First-principles data

According to r²SCAN, Li incorporated on the Ga sublattice next to N incorporated on the O sublattice (Li_Ga–N_O) in beta-Ga2O3 (C2/m) (charge +3, on the O site with 3 Ga at 1.84 to 1.94 Å and the Ga site with 4 O at 1.84 to 1.87 Å) (remark: such values missed their lab check, which had only other elements) has an initial-state Ga 2p core-level binding energy shift relative to the pristine crystal for an atom 2.7 Å from the defect center of 1.75 eV, an initial-state Ga 2p core-level binding energy shift relative to the pristine crystal for an atom 3.0 Å from the defect center of 1.27 eV, an initial-state Ga 2p core-level binding energy shift relative to the pristine crystal for an atom 3.2 Å from the defect center of 1.31 eV, an initial-state Ga 2p core-level binding energy shift relative to the pristine crystal for an atom 3.3 Å from the defect center of 0.52 eV, an initial-state Ga 2p core-level binding energy shift relative to the pristine crystal for an atom 3.4 Å from the defect center of 1.33 eV and an initial-state Ga 2p core-level binding energy shift relative to the pristine crystal for an atom 3.7 Å from the defect center of 1.43 eV.